InAg2Ca, (10-10) film, around 8 Å in thickness, indices relative to the ordered structure's axes, outermost Ag exchanged for Cd by HISS → vacuum work function 3.32 eV
V2TiSi6(001) in No. 21, film 6.4 angstroms in thickness by r²SCAN+D3(BJ)-ATM → vacuum work function 4.10 eV
V2TiSe6 in No. 12, sheet, 1-layer by r²SCAN+D3(BJ) → vacuum work function 5.53 eV
V3Te2 in I4/mmm, sheet, 1 layer by r²SCAN+D3(BJ) → vacuum work function 3.95 eV
AlSCl, neutral Cl-on-S antisite defect in a sheet, simulation box of 36 atoms by GGA-PBEsol (remark: doubtful) → vacuum work function 4.17 eV
θ-TaN(11-20) in No. 187, film 8.8 angstroms in thickness by r²SCAN → vacuum work function 4.58 eV [expt.: TaN (phase not stated): work function = 4.3 eV (film, approximate, gate metal)]
Mo2C(10-10) in No. 162, film 18.0 angstroms in thickness by optPBE-vdW → vacuum work function 4.59 eV [expt.: Mo2C (phase not stated): work function = 4.74 eV]
Hf2Ta2CN3 in P-3m1, (11-20) surface, 6.1 Å film by r²SCAN → vacuum work function 4.24 eV
Al4CoRh2Ir(11-20) in No. 166, film 8.3 angstroms in thickness by GGA-PBEsol → vacuum work function 5.08 eV
Co4Ir(001) in No. 139, film 8.5 angstroms in thickness by HSE06 (remark: doubtful) → vacuum work function 3.96 eV
CrTiAs(10-10) in No. 189, film 22.7 angstroms in thickness by r²SCAN (remark: doubtful) → vacuum work function 4.07 eV
InCuRhZr, (110) film, ca. 9 Å thick, outermost copper exchanged for cobalt by HSE06 → vacuum work function 4.01 eV
MgSc3In in Cmcm, (001) surface, 4.6 Å film by GGA-PBEsol → vacuum work function 3.52 eV
Sn2Ca6O(10-11) in No. 164, film 12.3 angstroms in thickness by r²SCAN+D3(BJ)-ATM → vacuum work function 3.08 eV
MoHfGe(001) in No. 62, film 12.4 angstroms in thickness by HSE06 → vacuum work function 4.40 eV
V3C(100) in No. 59, film 6.2 angstroms in thickness by r²SCAN+D3(BJ) → vacuum work function 4.50 eV
CmPd3 in Pm-3m, (111) surface, 9.4 Å film by r²SCAN (remark: not the ground state) → vacuum work function 3.90 eV
Pt4BaSi4(100) in No. 87, film 4.2 angstroms in thickness by r²SCAN+SOC → vacuum work function 4.54 eV
IrRuBaAs2, (100) film, ca. 8 Å thick, outermost ruthenium exchanged for cobalt by LDA → vacuum work function 3.57 eV
V3N2(0001) in No. 167, film 4.7 angstroms in thickness by r²SCAN → vacuum work function 5.25 eV
Ni3CaSb2(100) in No. 12, film 21.3 angstroms in thickness by LDA → vacuum work function 4.12 eV
CuPt2Co, (110) film, ca. 8 Å thick, outermost cobalt exchanged for aluminum by vdW-DF2 → vacuum work function 5.32 eV
SnNi2As(001) in No. 59, film 19.5 angstroms in thickness by GGA-PBEsol → vacuum work function 4.43 eV
Al2Ti(010) in No. 59, film 5.6 angstroms in thickness by r²SCAN → vacuum work function 3.99 eV
Zr8Sc(10-10) in No. 191, film 7.4 angstroms in thickness by LDA → vacuum work function 3.75 eV
Pd3Pt2Fe4(100) in No. 12, film 8.0 angstroms in thickness by HLE17 → vacuum work function 4.93 eV
Cu2LuSi2(100) in No. 139, film 3.9 angstroms in thickness by r²SCAN+SOC → vacuum work function 4.16 eV
Sn2In5(001) in No. 12, film 14.7 angstroms in thickness by HSE06 → vacuum work function 4.05 eV
AgCu6 in Immm, (100) surface, 5.3 Å film by LDA → vacuum work function 4.44 eV
ZnCoMn2, (110) film, ca. 8 Å thick, outermost zinc exchanged for mercury by r²SCAN (remark: doubtful) → vacuum work function 4.44 eV
Zr4ZnIn in C2/m, (110) surface, 14.5 Å film by GGA-PBEsol → vacuum work function 3.87 eV
FeTiP(10-10) in No. 189, film 5.1 angstroms in thickness by r²SCAN (remark: doubtful) → vacuum work function 3.67 eV